Calculated properties

## Ga3Al2As4P in R3m
PBE results
remark: doubtful
relative permittivity ε_r (electronic contribution, averaged over directions): 11.65
long-wavelength index of refraction (isotropic average): 3.414

## Mo3WS8 in Imm2, +1% biaxial strain in the (010) plane
PET-OMat-S+D3(BJ) (machine-learned potential) results
mean atomic volume: 17.8 Å^3/atom